{"compound": "BiMgKI6", "space_group": "P312", "system": "biaxially strained by +0.5% in the (0001) plane", "method": "DFT-PBEsol", "total energy per atom referenced to zero strain [meV per atom]": 0.157, "average in-plane stress (tensile positive) [GPa]": 0.123}
{"compound": "SnPb3Se3Te", "space_group": "Amm2", "method": "DFT-HSE06", "calculated Eg [eV]": 0.21}
{"compound": "AgCdCO3H", "space_group": "P-6m2", "method": "DFT-r2SCAN", "density ρ [g cm⁻³]": 5.496, "average nearest-neighbor distance [Å]": 1.622, "unit-cell edge length a [Å]": 5.161, "unit cell dimension c [Å]": 3.685, "average distance from the Ag site to its 6 nearest neighbors [Å]": 2.498}
{"compound": "AgNCO", "space_group": "P21/m", "method": "rev-vdW-DF2", "effective mass of electrons [m_e]": 2.08}
{"compound": "AlGa2B2As5", "space_group": "R3m", "system": "R3m ordering, 10% unlike pairs", "method": "DFT-r2SCAN", "relative energy taking the R3m atomic ordering with 40% unlike-species pairs as zero [meV per atom]": 1.460}
{"compound": "RaCrS2", "space_group": "P4/nmm", "system": "+3% biaxial strain in the (001) plane", "method": "DFT-PBEsol", "strain along the (001) plane normal [%]": -1.006}
{"compound": "InAu2Sb", "space_group": "P21/m", "system": "P21/m ordering, 60% unlike pairs", "method": "PET-OMat-S (machine-learned potential)", "cell volume per atom [A^3/atom]": 22.7}
{"compound": "ZnSiP2", "space_group": "Aem2", "experiment": "ZnSiP2 (I-42d): formation enthalpy = -123.9 kJ/mol", "method": "DFT-r2SCAN", "formation energy [eV atom⁻¹]": -0.36}
{"compound": "HfCuGa2", "space_group": "Cmcm", "system": "at 8 GPa", "method": "DFT-PBEsol", "density of electronic states g(E) within roughly 0.2 eV on either side of the Fermi level [states/eV per atom]": 0.449}
{"compound": "SnMg2Rb4Si", "space_group": "Amm2", "method": "LAK", "formation energy [eV atom⁻¹]": -0.06}
{"compound": "GaHf4O8", "space_group": "F-43m", "method": "DFT (LDA)", "density of electronic states g(E) within roughly 0.4 eV on either side of the Fermi level [states/eV per atom]": 0.227}
{"compound": "YGaBr6", "space_group": "Fm-3m", "method": "DFT-PBEsol", "cell volume per atom [A^3/atom]": 36.6}